compound; case; theory; remark; result
Si(111), with one H on each top Si atom; etch step (*Si)SiF3 + HF(g) → *SiH + SiF4(g) (HF breaking the last Si-Si back bond), 1.15 nm² cell; ωB97M-V//r²SCAN+rVV10 with a CCSD(T) cluster correction; r2SCAN+rVV10 missed its lab check on barriers; "reaction barrier with respect to the adsorbed reactant 1.80 eV; TS energy relative to separated reactants 1.60 eV; E_a,rev (from the adsorbed products) 3.01 eV"
amorphous SiO2 with 4.1 OH/nm²; reaction OH* + Hhfac → hfac* + H2O (Hhfac = hexafluoroacetylacetone (enol)), in-plane cell area 1.45 nm²; optB88-vdW//r²SCAN+rVV10; "r2SCAN+rVV10 missed its lab check on barriers; one patch of a glass that a learned potential made; the slab has a lower form"; "energy barrier with respect to the adsorbed state 1.20 eV; TS energy relative to separated reactants 0.13 eV"